Compound  Symmetry  System  Functional  Result
La2YRhPd2Sn3  Amm2  (010) surface, 6.5 Å film  DFT (PBEsol)  work function Φ 2.62 eV
Na4UO5  I4/m  (001) surface, 9.2 Å film  HSE06 hybrid DFT  ionisation energy 4.97 eV
Co3Ru3WTi  No. 115  point defect Hf_Ti, 1 of 4 replaced  r2SCAN+rVV10+SOC  electronic DOS in a window of about ±0.4 eV centered on the Fermi energy 1.024 states/eV per atom
In3RuY  No. 221  -  r2SCAN+rVV10  electronic DOS in a window of about ±0.4 eV centered on the Fermi energy 0.411 states/eV per atom
CaBaTe4  No. 125  -  HSE06 hybrid DFT  calculated widest DOS gap near the Fermi level E_F 0.915 eV; calculated HOMO-LUMO energy gap ΔE_HL 0.915 eV
MnBaP2Se8(10-10)  No. 147  film 10.5 angstroms in thickness  DFT (PBEsol)  E_vac − E_CBM 5.15 eV
FeNiSe4  C2/m  sheet, 1 layer  rMS-RPBEl  magnetic moment 0.25 Bohr magnetons per atom
CdLi2SiTeSe3  No. 8  -  r2SCAN meta-GGA  electron band mass 0.20 m_0